Calculations on ZrMo2CN2 in P3m1, no. 156 with PET-MAD-S 1.6 (machine-learned potential) yield a bulk elastic modulus of 262 GPa. With HISS, we obtain for ZnAgCuSiSTe3 in P1, no. 1 a bulk elastic modulus of 56 GPa.